* VRh<sub>3</sub>(100)/CaS(100): r²SCAN+rVV10 (remark: this method failed a lab check: work of separation) work of separation 1.44 J/m²
* body-centered cubic W(111)/ε-GaSe(0001): r²SCAN+rVV10 (remark: this method failed a lab check: work of separation) work of separation 1.31 J/m²
* ML PdSe<sub>2</sub>/Al(111): r²SCAN+rVV10 with HSE06 band edges (remark: the sheet didn't stay whole; this method failed a lab check: a barrier's change between two contacts, against spectra) electron barrier 0.870 eV, hole barrier 1.37 eV
* P2/c ScTaO4(110) on P-43m Cu3VS4(110): r²SCAN+rVV10 with HSE06 band edges valence offset (film less substrate) -3.16 eV, conduction offset (film less substrate) 0.635 eV